| Compound | Case | Theory | Remark | Change in work function on coating (the step in the vacuum level, with no band bending) [eV] |
|---|---|---|---|---|
| (0001) face of 4H-SiC fully covered with OH, one on each surface Si atom | ordered monolayer of the silanetriol C11H26O4Si (O-H* + R-Si(OH)3 → O-Si(OH)2R* + H2O, R = 11-hydroxyundecyl), packing density 3.49 molecules/nm², 2 per supercell | rev-vdW-DF2 | this kind of calculation missed its lab check; on the hexagonally stacked one of this polytype's two terraces; such changes were mostly too negative; the silanes aren't cross-linked; the uncoated slab has two close forms, which differ in work function | 1.35 |